Simulation summary

- the gas-phase ligand exchange SnH2(CH3)2 + AlH3 → SnH3(CH3) + AlH2(CH3): CCSD(T)//ωB97X-D3(BJ) (remark: not checked against measurements) enthalpy of reaction at 298 K -15.3 kJ mol⁻¹
- nickel occupying ruthenium sites at a Σ7 (321)/[1̄11] symmetrical tilt boundary in RuAl with the CsCl structure, 1.0 solute atoms/nm²: r2SCAN + Landauer transport (remark: this method missed its lab check on pure metals' clean boundaries; may not be converged) excess specific resistance relative to the clean boundary -0.17 fΩ m², specific resistance 0.945 fΩ m², average reflection probability R 56.4 %, Landauer–Büttiker conductance per unit area 0.5965 ×10¹⁵ S/m²
- hydroxylated α-Al₂O₃(0001) with a bridging OH density of 15.3 nm⁻², band of the symmetric Si-C stretch of CH3 bonded to Si (one mode per cell) at the reacting site after the step O-H* + O-SiMe2(NMe2)* → (O)2SiMe2* + HNMe2 (earlier: SiMe2(NMe2)2 binds at O-H and loses NMe2 as HNMe2), in-plane cell area of 1.4 nm²: r2SCAN+rVV10 (remark: not checked against measurements; the product may have lower forms) integrated IR absorption intensity per cell, polarised along the surface normal 0.4 km/mol
- gallium zinc oxide (amorphous, 5 Ga per 1 Zn), O atom (bonded to 3 Ga; 2.19 Å from the defect) at an O vacancy (charge +2; the missing O was bonded to 3 Ga; nearest metals Ga at 2.0 Å, Ga at 2.2 Å, Ga at 2.2 Å, Ga at 3.1 Å and Ga at 3.6 Å): r2SCAN meta-GGA (remark: not checked against measurements; a learned potential made the glass; without the cell's charged background, about 0.2 eV higher per unit of positive charge; with the core hole its sign may differ) initial-state contribution to the O 1s binding energy shift from the average over O atoms in the defect-free film 1.19 eV, defect-induced initial-state shift in the O 1s binding energy of the same atom 1.25 eV
- bixbyite In2O3 (Ia-3), N on O's site next to interstitial H, net spin 1 μB at charge +3 and 0 μB at charge +2, in a metastable form at charge +2: DD-r2SCAN (remark: it has rearranged away from the named sites; one charge is never the lowest (negative U); the pair isn't bound at some charges; the host also self-traps holes; such barriers missed their lab check, and real ones can be far lower) classical hole capture barrier at charge +2 from the configuration coordinate diagram 0.09 eV, non-radiative hole-capture barrier by Marcus theory, starting from charge state +2 0.03 eV
- 2H-WSe₂, (Cl_{Se} + Hᵢ) complex, 2H polytype, at the measured lattice, charge -1, Cs symmetry, local vibrational mode: the highest of 3: r2SCAN meta-GGA harmonic frequency 1387 cm-1, ω_harm (defect H → D) 984 cm-1
- monoclinic HfO₂, (Si_{Hf} + Si_{Hf}) complex, spin magnetic moments of 0 and 1 μB in charge states -2 and -3, respectively, metastable in charge state -2: DD-r2SCAN (remark: one charge is never the lowest (negative U); the pair isn't bound at some charges) generalized coordinate change ΔQ, charge states -2/-3 8.17 amu^½ Å, largest atom displacement on changing charge state, -2/-3 1.13 Å
- transition state of the gas-phase reaction CoCp(CO) + Si(OH)3(Si(OH)3) → Co(Si(OH)3)2Cp(CO), singlet path; second reactant: a molecular model of an oxygen vacancy, which is an Si-Si bond; surface modeled: silica: ωB97X-D3(BJ) (remark: another of the model's groups binds in the highest saddle, which may lie too low; spin-contaminated) r_Si–Si (bond being broken) 2.38 Å, Mayer bond order of the scissile Si–Si bond 0.72, d(Co-Si), shorter forming bond 2.63 Å, Mayer bond order of the shorter Co-Si bond being formed 0.24, length of the longer forming Co–Si bond 2.70 Å, Co-Si MBO at the longer forming bond 0.28
- tetragonal TiSrO₃ (I4/mcm, no. 140), point defect Mg_{Ti}, spin magnetic moments of 0 and 1 μB in charge states 0 and -1, respectively, metastable in charge state -1: HSE06 hybrid DFT (remark: one charge is never the lowest (negative U); one vibration describes it poorly; depends on the cell's size; may include a distortion of the host itself; from an extrapolated curve; such values missed their lab check) dimensionless Huang–Rhys coupling constant S for the defect relaxing in charge state 0 from its charge -1 geometry 70, dimensionless Huang–Rhys coupling constant S for the defect relaxing in charge state -1 from its charge 0 geometry 160
- zircon-type HfSiO₄, point defect Sc_{Hf}, total magnetic moment 1 μB for q = 0 and 0 μB for q = -1: DD-r2SCAN (remark: the same atoms are lower as another defect; from an extrapolated curve; such values missed their lab check) E_rel (q = 0, from the q = -1 geometry) 1.14 eV, dimensionless Huang–Rhys coupling constant S for the defect relaxing in charge state 0 from its charge -1 geometry 29
- amorphous SiO₂ slab carrying 4.1 F atoms per nm² of surface, etch step (*O)3SiF + HF(g) + HF(g) → (*O)2SiF2 + *OH + HF(g) (HF breaking the Si-O back bond, with a second HF as the proton's relay), at the silicon atom that originally has one 1.56 Å Si-F bond and 1.61, 1.62 and 1.64 Å Si-O bonds, losing the 1.64 Å bond, 1.45 nm² per cell: r2SCAN+rVV10 (remark: one patch of a glass that a learned potential made; one site of one small amorphous model; the surface is metastable, as it has a lower form) dipole change Δμ per cell along the outward surface normal (TS minus starting surface) -0.14 e Å, outward surface dipole change per cell from before to after the step, with any gas-phase product removed -0.02 e Å
- SiO₂ on Si₀.₇₅Ge₀.₂₅(110) pseudomorphic to Si, Si atom (bonded to 3 O at 1.62 to 1.64 Å and 1 Si at 2.41 Å; 1.3 Å from the defect's centre; 2.6 Å into the amorphous SiO2 from the interface) at an O vacancy (charge 0; 3.4 Å into the amorphous SiO2 from the interface) in a stack: PBEsol ΔSCF on HSE06 geometries (remark: atoms' shifts narrowly missed their lab check; one small model of the interface; the frozen core made Si's shifts 12% too large in test molecules; includes this model's interface dipole) ΔBE(Si 2p) vs. the interior average of defect-free Si₀.₇₅Ge₀.₂₅ 2.83 eV, Si 2p initial-state shift with respect to the average binding energy in the interior of the Si₀.₇₅Ge₀.₂₅ without the defect 1.18 eV, Si 2p final-state shift vs. the average peak position in the interior of the pristine Si₀.₇₅Ge₀.₂₅ 1.65 eV
- ZnSnO₃ in non-crystalline form, reaction Zn-O + H2O → Zn-OH + H-O of one molecule with one Zn-O bond, at a representative 2.06 Å Zn–O bond, with the attacked Zn coordinated by 5 O, and the leaving O by 2 Sn and 2 Zn at 104°, 109° and 110° to that bond: transition-state theory on r2SCAN+rVV10 (remark: not checked against measurements; a learned potential made the glass; other bonds change too; may be several orders of magnitude too high; the search is unsure in glasses with a metal; the highest of 2 saddles; the H passes by way of another atom; a higher saddle may lie on the way; no tunnelling or back reaction) log₁₀ of the elementary-step rate constant in s⁻¹ once the molecule has reached the bond, at 25 °C 7.2
- diamond (C), (Be_{C} + Mg_{C}) complex, charge -1, spin 1/2, about Cs symmetry, nucleus: C with 4 C at 1.53 to 1.55 Å, 2.38 Å from the atom with the most spin, mean of 2 alike: DD-PBE0 on HSE06 geometries carbon-13 contact hyperfine coupling 25.8 MHz, ¹³C anisotropic hyperfine parameter b (A∥ = a + 2b) 4.56 MHz, net unpaired spin inside the atomic Voronoi polyhedron 0.034 electrons
- gallium arsenide GaAs, (As_{Ga} + V_{Ga}) complex, total magnetic moment 1 μB for q = 0 and 0 μB for q = -1: DD-r2SCAN (0/-1) charge transition level above the VBM 0.34 eV, (0/-1) charge transition level below the CBM 1.00 eV
- the reaction Mo((CH3)3CN)2Cl2* → Mo((CH3)3CN)Cl2* + (CH3)3CN* on Mo(110) precovered with 11.4 Si per nm², 1.75 nm² cell: harmonic transition-state theory on optB88-vdW//rev-vdW-DF2 (remark: the same calculation in rev-vdW-DF2 missed its lab check on clean surfaces' barriers; the surface itself rearranges; an adsorbed state may be short-lived; the barrier may be too high, as the path starts above the reactants' lowest state; may be too fast, as any rise to the separated fragments isn't counted) decadic logarithm of the forward rate coefficient in s⁻¹ at 200 °C 3.2, decadic logarithm of the forward rate coefficient in s⁻¹ at 300 °C 4.8, decadic logarithm of the forward rate coefficient in s⁻¹ at 400 °C 6.0
- the reaction WCl6* → WCl5* + Cl* on Si-terminated tetragonal WSi2(112) precovered with 3.2 N(CH3)2 per nm², 1.24 nm² cell: harmonic transition-state theory on rev-vdW-DF2 (remark: this method missed its lab check on clean surfaces' barriers; it may split as it lands; may be too fast, as any rise to the separated fragments isn't counted) decadic logarithm of the forward rate coefficient in s⁻¹ at 200 °C 11.6, decadic logarithm of the forward rate coefficient in s⁻¹ at 300 °C 11.8, decadic logarithm of the forward rate coefficient in s⁻¹ at 400 °C 11.9
- gas-phase dissociation Zr(NCO)(NMe2)3 → Zr(NCO)(NMe2)2 + NMe2: r2SCAN-D4//ωB97X-D3(BJ) (remark: not checked against measurements) dissociation energy at 0 K 3.62 eV
- an extra Bi atom in hydrogenated amorphous silicon nitride (SiN:H) with 20% H, charge 0, mean over cells' lowest sites: r2SCAN meta-GGA (remark: the glass is a bond-switching model) net Bader charge of Bi 0.21 e, total magnetic moment 1.5 μB
- a-Al₂O₃/a-InGaZnO₄ stack, O atom (bonded to 4 Al at 1.75 to 2.23 Å; 2.5 Å from the defect's centre; 3.3 Å into the amorphous Al2O3 from the interface) at interstitial O (charge -2; 1.8 Å into the amorphous Al2O3 from the interface) in a stack: HSE06 hybrid DFT (remark: one small model of the interface; includes a wider rearrangement of the stack; atoms move off their sites) q_O (IAO, ground state) -0.87 e
- amorphous InGaZnO_x (In/Ga/Zn molar ratio 3/1/1), In atom (bonded to 6 O; 3.49 Å from the defect) at an O vacancy holding one H (charge +1; as H on metal; the missing O was bonded to 1 In and 2 Ga; nearest metals Ga at 1.9 Å, Ga at 2.2 Å, In at 2.8 Å, In at 3.4 Å and In at 3.5 Å): r2SCAN meta-GGA (remark: such values missed their lab check, which had only other elements; a learned potential made the glass) ¹¹⁵In quadrupolar coupling constant C_Q 162 MHz, EFG asymmetry parameter η 0.32
- tetragonal GeO₂, point defect Y_{Ge}, charge state -1: PBEsol (partly with r2SCAN force constants) + T-matrix (remark: not checked against measurements; the defect's scattering is probably a little low; a charged defect's resonance can depend on the cell's size; rough, as an atom is too loosely held to be harmonic) lowest phonon scattering resonance frequency (sharp or broad) from phase-shift analysis 0.76 THz
- SiO2 on Si3N4, O atom (bonded to 2 Si at 1.61 Å with an angle of 149°; 4.4 Å from the defect's centre; 3.8 Å into the amorphous SiO2 from the interface) at a Si dangling bond (backed by two N and one O) with added O (charge -1; 0.1 Å into the amorphous Si3N4 from the interface) in a stack: PBEsol ΔSCF on HSE06 geometries (remark: atoms' shifts narrowly missed their lab check; one small model of the interface; a lower structure may be missing) O 1s core-electron binding energy shift (ΔCEBE), zeroed at the interior average of the amorphous SiO₂ film without the defect -0.48 eV, ΔE_init(O 1s) relative to the mean binding energy inside defect-free a-SiO₂ -0.45 eV, O 1s binding energy shift arising from final-state effects, relative to the average line inside the amorphous SiO₂ in the absence of the defect -0.03 eV
- zinc-blende BAs, vanadium-on-B substitution, spin magnetic moments of 2 and 3 μB in charge states 0 and -1, respectively, metastable in charge state -1: HSE06 hybrid DFT (remark: such values missed their lab check) emission FWHM at 0 K for hole capture in charge state -1 0.14 eV